BaSrMgH<sub>6</sub> (P3m1) / HSE06 / enthalpy of mixing ΔH<sub>mix</sub> from the P-3m1 end members Ba<sub>2</sub>MgH<sub>6</sub> and Sr<sub>2</sub>MgH<sub>6</sub>: 9.814 meV atom⁻¹